Formula, Space group, System, Functional, Density of states within about 0.2 eV of the Fermi level [states/eV per atom], Mean Fermi velocity [10⁵ m/s]
ZrNbC2, P-6m2, at 5 GPa, OFR2, 0.504, 4.442